DFT results

A thin (100)-oriented layer of MoWTa (thickness ≈ 13 Å, Ti substituted for the outermost Mo) was studied in HSE, where its vacuum work function equals 3.89 eV. Within HSE, a thin (001)-oriented layer of Ni2PtCo2 (film thickness ca. 8 Å, Miller indices {110} in the underlying tetragonal lattice, Pd substitution at the outermost Co positions) (remark: doubtful) is found to have a vacuum work function of 4.20 eV. Within HSE, a (1 0 0)-oriented surface of Sn2ZnY in P4/nmm, no. 129 (film thickness 8.6 Å) is found to have a vacuum work function of 3.91 eV. A (1 1 0)-oriented surface of AlAuTa2 in P4mm, no. 99 (film thickness 8.0 Å) was studied in r²SCAN+SOC, where its vacuum work function equals 4.52 eV.